Compound & Symmetry & Method & Enthalpy of formation [eV per atom] \\
\hline
orthorhombic HfIrZn & Pnma & r2SCAN & -0.72 \\
orthorhombic Ba$_5$(BO$_3$)$_3$Br & C222$_1$ & PBE0 & -2.89 \\
hexagonal Sc$_3$Ni$_2$Zn$_3$ & P$\bar{6}$2m & r2SCAN & -0.42 \\
monoclinic Fe$_2$Ge$_3$O$_8$ & C2/m & r2SCAN+U & -1.77 \\